Simulation summary

TiNbN₂ (001) surface [No. 141], 6.4-Å-thick slab by optB88-vdW -> DOS within ~0.2 eV of E_F 0.524 states/eV per atom
BaMg₂N₂, thin film exposing the (110) face, ≈11-Å-thick layer, indices in the ordered crystal's lattice basis by r²SCAN (remark: doubtful) -> work function Φ 2.36 eV
Ni₃Zn₂Al [No. 123] by GGA-PBE -> cell parameter a 2.771 Å, cell parameter along the c axis 9.447 Å, crystal density 7.644 g/cm³, mean nearest-neighbor separation 2.498 Å, shortest nearest-neighbor distance 2.476 Å
Ga5As4Bi [Cm], Se substituting for As (site 2 of 2), 1 in 12 by PET-OMAD-S (machine-learned potential) -> substitutional energy -0.16 eV